Computed values

rVV10 run on BSe (space group R3m), 2D sheet, 2-layer finished: calculated band gap Eg = 2.24 eV
r2SCAN-L run on BaMg8Al4 (space group I4/mmm) finished: DOS near EF (about ±0.4 eV) = 0.393 states/eV per atom